First-principles data

Q: What does r2SCAN give for Ta on the vanadium site (Ta$_{V}$) (next to 8 Mo and 6 V) in VMo (Pmmn, #59) (6.25% Ta)?
A: The lattice constant a is 3.092 Å, the lattice constant b is 4.374 Å, the lattice constant c is 8.607 Å, the mean distance from the doped site to its 14 nearest neighbours is 2.872 Å and the change in volume per atom is 1.094 %.

Task: estimate the HSE06+D3(BJ) result for the neutral F self-interstitial (F$_{i}$) in BiSF (Pnma, #62) (24-atom cell) (remark: doubtful).
Answer: calculated widest gap near the Fermi level 1.402 eV